Calculated properties

r2SCAN+U predicts that Cu3TiCl2F6 (space group C2/m) has a shortest Ti–F bond length of 1.84 Å, a shortest Cu–F bond length of 1.95 Å and a shortest Cu–Cl bond length of 2.15 Å.

r²SCAN gives FeV3Zr2 (space group R-3m, #166) a Fermi-level DOS projected onto Zr 4d orbitals (per eV per Zr atom) of 0.52, a Fermi-level DOS projected onto V 3d orbitals (per eV per V atom) of 0.91 and a Fermi-level DOS projected onto Fe 3d orbitals (per eV per Fe atom) of 0.33.

r²SCAN gives AuPdMn2 (space group Pmmm, #47) an absolute value of eQV_zz/h at the palladium nucleus of 86.0 MHz and a highest ν_NQR(Pd) of 25.6 MHz.

r2SCAN shifted to the HSE06 gap gives UY2O6 (space group Immm, #71) a direct absorption edge (α = 1 μm⁻¹) of 3.85 eV, a calculated blueshift of the absorption onset from the bandgap of 0.75 eV, a direct absorption edge (α = 10 μm⁻¹) of 4.06 eV, a direct contribution to the absorption coefficient at 589 nm of 0.00 per μm and a limiting efficiency of a 0.5-micrometre-thick solar cell based on the direct absorption spectrum of 0.7 %.

r²SCAN predicts that Cu8Mg3Y (space group R3m, #160) has a V/N of 14.7 A^3/atom.

r²SCAN predicts that Al2GaPt9 (space group P4/mmm, #123) has a Fermi-level DOS projected onto Pt 5d orbitals (per eV per Pt atom) of 0.77, a Fermi-level DOS projected onto Ga 4s orbitals (per eV per Ga atom) of 0.091, a Fermi-level DOS projected onto Ga 4p orbitals (per eV per Ga atom) of 0.15 and a Fermi-level DOS projected onto Al 3p orbitals (per eV per Al atom) of 0.14.

r2SCAN+rVV10 predicts that Ga2InI3 (space group I4/mmm, #139) has a number of electrons in occupied 5s states per In atom of 1.9, a centre of gravity of the occupied In 5s states with respect to the top of the valence band of -3.49 eV, a number of electrons in occupied 5p states per In atom of 1.1, a number of electrons in occupied 4s states per Ga atom of 2.0, a centre of gravity of the occupied Ga 4s states with respect to the top of the valence band of -4.59 eV and a number of electrons in occupied 4p states per Ga atom of 1.1.

HSE gives C5H8F4N2O (space group C2/c, #15) a calculated Eg (direct) of 6.42 eV and a bandgap calculated with spin–orbit coupling (SOC) of 6.41 eV.

r²SCAN predicts that Ga2La2Si (space group Cmcm, #63) has a mean atoms-in-molecules (AIM) charge on La of 1.34 e, a mean atoms-in-molecules (AIM) charge on Ga of -0.68 e and a mean atoms-in-molecules (AIM) charge on Si of -1.32 e.

r2SCAN+rVV10 predicts that Rh3Cs2S4 (space group Fmmm, #69) has an effective mass of electrons of 4.00 m0.

r²SCAN predicts that Ra3Si6O12N2 (space group P-3, #147) has an electron effective mass in the ab plane of 0.43 m0 and an electron mass parallel to the c-axis of 0.40 m0.

r²SCAN predicts that Mg2RuPt9 (space group P4/mmm) has a V/N of 15.1 A^3/atom.